compound & case & method & remark & result \\
\hline
α-cristobalite SiO2(101) with 4.9 single silanols per nm² & reaction O-Hf(C5H5)(NMe2)2* + iPrOH → O-Hf(C5H5)(NMe2)(OiPr)* + HNMe2 (co-reactant's ligand exchange; following O-H* + HfCp(NMe2)3 → O-Hf(C5H5)(NMe2)2* + HNMe2; the grafted Hf is bonded to one O of the surface), 1.63 nm² cell & HSE06-D3(BJ)//r²SCAN+rVV10 & r2SCAN+rVV10 missed its lab check on barriers; a higher saddle may lie on the way; a lower path may exist & activation barrier (from the adsorbed state) 0.98 eV; transition-state energy (relative to the separated reactants) 0.03 eV \\
Si(111) with one H on each top Si atom & etch step (*Si)GeHF2 + H2O(g) → *SiH + GeHF2(OH)(g) (H2O breaking the last Ge-Si back bond), 1.15 nm² supercell & rev-vdW-DF2//r²SCAN+rVV10 & r2SCAN+rVV10 missed its lab check on barriers & activation barrier (from the adsorbed state) 1.85 eV; transition-state energy (relative to the separated reactants) 1.63 eV; reverse barrier (from the adsorbed products) 1.60 eV; overall barrier (largest rise from any state to a later one, desorption included) 1.85 eV \\